First-principles data

Formula, Space group, Theory, Heat of formation [eV per atom]
LiTiCl3, #22, r2SCAN+U+rVV10, -1.91
ScPt4Ga, #123, r²SCAN, -0.97